Calculated properties

TiTaMoRu [P4mm]; r2SCAN meta-GGA; ρ × λ (worst axis) 11.1 ×10⁻¹⁶ Ω m²
Fe₄O₅F₃ [P-1]; r2SCAN+U; average QTAIM atomic volume of Fe 7.5 Å3; average QTAIM atomic volume of O 12.6 Å3; average QTAIM atomic volume of F 11.8 Å3
Ir₃PtGe₄ [Pm]; r2SCAN meta-GGA; unscreened Drude plasma energy 4.02 eV; smallest eigenvalue of the unscreened plasma frequency tensor 2.39 eV; lowest bulk plasmon energy 20.95 eV; percentage of solar radiation absorbed by an opaque slab 53 %; VLT (10 nm film) 26 %; energy width ΔE of the hyperbolic window 0.06 eV
Li₂SrPbI₆ [R3]; r2SCAN+rVV10; formation energy -1.32 eV atom⁻¹